Computed values

When an ordered monolayer of the phosphonic acid C11H26NO3P (R-PO(OH)2 → RPO3H* + ½ H2, R = 11-aminoundecyl) on clean Ni(111) single-crystal surface (3.21 × 10¹⁴ molecules/cm², 1 per cell) is calculated with BEEF-vdW on rev-vdW-DF2 geometries (remark: not checked against measurements; uncertain by about 0.2 μB), the spin moment of the ferromagnetic slab after coating minus that before is 0.3 μB per molecule.